Crystal, Symmetry, System, Functional, Remark, Engineering shear strain γm corresponding to the stress maximum [%]
InP, F-43m, "in shear on (111) along [-1-12], other stresses relaxed", RPBE, not checked against measurements; in r2SCAN an instability sets in before the peak, 31.5
Ir, Fm-3m, "in shear on (001) along [110], other stresses relaxed", PBEsol, not checked against measurements; in r2SCAN an instability sets in before the peak, 17.5